First-principles data

Calculations on a (001) slab of orthorhombic Ca3InN3 (Cmcm) (d_slab = 10.0 Å) with HSE06 hybrid DFT yield a mean distance to the closest neighbouring atom of 2.196 Å, an extent of the slab's atomic coordinates along the surface normal of 7.949 Å and a shortest interatomic distance of 2.082 Å. Calculations on a (110) slab of cubic Hf2CuGa (Fm-3m) (d_slab = 6.9 Å) with r2SCAN meta-GGA yield a mean distance to the closest neighbouring atom of 2.732 Å, an extent of the slab's atomic coordinates along the surface normal of 5.467 Å and a shortest interatomic distance of 2.685 Å.